DFT results

tetragonal Ba2Au5In3 (space group P-4m2, No. 115)
functional: r2SCAN meta-GGA
interband ε2 (3 eV): 7.2
interband ε2 (5 eV): 5.5

monoclinic CaGe2VO7 (space group C2, No. 5)
functional: r2SCAN+U
effective density of valence states at 300 K: 1.4e+21 per cm³
distance to the next valence band of its spin: 1.06 eV
distance to the valence top of the other spin: 1.15 eV

Ca2HfTiP4 (space group P2/m)
functional: r2SCAN meta-GGA
bulk modulus: 88 GPa

tetragonal NiCoCrO4 (space group P4122, No. 91)
functional: r2SCAN+U
electrons per atom (filled shells, O 2p): 5.1
band centre from the valence band top (filled shells, O 2p): -4.11 eV

tetragonal LaMo2Ge2C (space group P4/mmm, No. 123)
functional: r2SCAN meta-GGA
electrons per atom (filled shells, La 5d): 2.1
electrons per atom (filled shells, La 4f): 0.2
band centre from the Fermi level (filled shells, La 4f): -1.60 eV
electrons per atom (filled shells, Mo 4d): 5.2
band centre from the Fermi level (filled shells, Mo 4d): -2.84 eV
electrons per atom (filled shells, Ge 4s): 1.3

La3Ni2Si2 (space group Immm)
functional: r2SCAN meta-GGA
mean Bader charge (La): 1.35 e
mean Bader charge (Ni): -0.80 e
mean Bader charge (Si): -1.23 e

monoclinic MgPt3In2 (space group P2/m, No. 10)
functional: r2SCAN meta-GGA
interband ε2 (0.5 eV): 44
interband ε2 (0.75 eV): 40
interband ε2 (1 eV): 40
interband ε2 (1.25 eV): 24
interband ε2 (1.5 eV): 16
interband ε2 (2 eV): 11

monoclinic RbKGeSeS2 (space group C2/m, No. 12)
functional: r2SCAN+rVV10
energy above hull: 0.0 meV/atom
cohesive energy: 3.54 eV/atom
density: 3.18 g/cm³

hexagonal La10In3As3 (space group P-62m, No. 189)
functional: r2SCAN meta-GGA
mean Bader charge (La): 1.09 e
mean Bader charge (In): -1.76 e
mean Bader charge (As): -1.78 e

Cu2ZrGa (space group Fm-3m)
functional: r2SCAN meta-GGA
permittivity at 633 nm (ε1): 5.8
permittivity at 633 nm (ε2): 18

hexagonal LaPdBi (space group P63mc, No. 186)
functional: r2SCAN+rVV10
states at the Fermi level: 0.074 per eV per atom

Sc4TiRu5 (space group P4/mmm)
functional: r2SCAN meta-GGA
mean Bader charge (Sc): 1.48 e
mean Bader charge (Ti): 1.43 e
mean Bader charge (Ru): -1.47 e

monoclinic NiRu3Sb8 (space group P2/m, No. 10)
functional: r2SCAN meta-GGA
states at the Fermi level per eV per atom of its element (Ni 3d): 0.30
states at the Fermi level per eV per atom of its element (Ru 4d): 0.53
states at the Fermi level per eV per atom of its element (Sb 5s): 0.025
states at the Fermi level per eV per atom of its element (Sb 5p): 0.13

monoclinic RbK(NO3)2 (space group C2/c, No. 15)
functional: r2SCAN meta-GGA
formation energy: -1.05 eV/atom

monoclinic CaTi3O(PO4)3 (space group P21/m, No. 11)
functional: HSE06 hybrid DFT
calculated least direct gap: 2.26 eV

Tl2SeCl2F4 (space group I4/mmm)
functional: r2SCAN meta-GGA
electron effective mass: 0.95 m_e

orthorhombic Cu3Zn (space group Pmmn, No. 59)
functional: r2SCAN meta-GGA
calculated band gap: 0.00 eV

orthorhombic Sc5ZrRu6 (space group Immm, No. 71), 99Ru nuclear gamma resonance (NGR) spectrum
functional: r2SCAN meta-GGA
mean isomer shift against Ru metal: -0.11 mm/s

rhombohedral SrPdAgIn (space group R3m, No. 160)
functional: r2SCAN meta-GGA
mean Bader charge (Sr): 1.40 e
mean Bader charge (Pd): -0.94 e
mean Bader charge (Ag): -0.58 e
mean Bader charge (In): 0.12 e

CaAgIn5 (space group P4/mmm)
functional: r2SCAN meta-GGA
colour CIELAB (L*): 90
colour CIELAB (a*): 0.00
colour CIELAB (b*): 4
colour CIELAB (C*): 4

monoclinic RaYBr5 (space group C2/c, No. 15)
functional: r2SCAN+rVV10
energy above hull: 8 meV/atom
cohesive energy: 4.21 eV/atom
density: 5.51 g/cm³
formation energy with spin-orbit coupling: -2.283 eV/atom

tetragonal CaYPd5Si2 (space group P4/mmm, No. 123)
functional: r2SCAN meta-GGA
shear modulus: 45.7 GPa
Young's modulus: 122 GPa
Poisson ratio: 0.33
density: 7.75 g/cm³
hydrostatic bulk modulus: 120 GPa
universal anisotropy index: 0.58

monoclinic CsCdInTe3 (space group C2/c, No. 15)
functional: r2SCAN+rVV10
formation energy: -0.79 eV/atom

hexagonal Zr3CoAl3Si2 (space group P-62m, No. 189)
functional: r2SCAN meta-GGA
resistivity times mean free path along worst axis: 23.7 ×10⁻¹⁶ Ω m²
spin polarisation of current: -20 %

rhombohedral AcCo2PaO6 (space group R-3, No. 148)
functional: r2SCAN+U
electron effective mass: 5.00 m_e

cubic ZnMn2S4 (space group Fd-3m, No. 227)
functional: r2SCAN meta-GGA
states at the Fermi level per eV per atom of its element (Zn 3d): 0.018
states at the Fermi level per eV per atom of its element (Mn 3d): 0.50
states at the Fermi level per eV per atom of its element (S 3p): 0.45

orthorhombic Nb2Co2Ni (space group Immm, No. 71)
functional: r2SCAN meta-GGA
electrons per atom (filled shells, Nb 4d): 4.3
band centre from the Fermi level (filled shells, Nb 4d): -2.58 eV
electrons per atom (filled shells, Co 3d): 7.8
band centre from the Fermi level (filled shells, Co 3d): -2.42 eV
electrons per atom (filled shells, Ni 3d): 8.8
band centre from the Fermi level (filled shells, Ni 3d): -2.02 eV

monoclinic KMoP2O7 (space group P21/c, No. 14)
functional: r2SCAN+U
electrons per atom (filled shells, O 2p): 5.0
band centre from the valence band top (filled shells, O 2p): -4.26 eV

orthorhombic Ba3LaSe4 (space group Cmmm, No. 65)
functional: r2SCAN+rVV10
elastic constant (C44): 17.5 GPa
elastic constant (C55): 51.4 GPa
elastic constant (C66): 17.9 GPa

Mg4Pt5Sb4 (space group R3m)
functional: r2SCAN meta-GGA
wavelength (dip in reflectance): 510 nm
reflectance (dip in reflectance): 36 %

tetragonal Mg5TeSe4 (space group I-4m2, No. 119)
functional: r2SCAN+rVV10
bulk modulus: 48 GPa

Ni5ZnAl2 (space group Cmmm)
functional: r2SCAN meta-GGA
remark: metallic, and in good metals electrons carry most of the heat
electronic thermal conductivity by Wiedemann Franz at 300 K: 59 W/(m K)
bulk over shear modulus: 2.00
longitudinal sound speed: 6.42 km/s
transverse sound speed: 3.52 km/s
mean sound speed: 3.92 km/s
Debye temperature: 521 K
minimum lattice thermal conductivity: 1.5 W/(m K)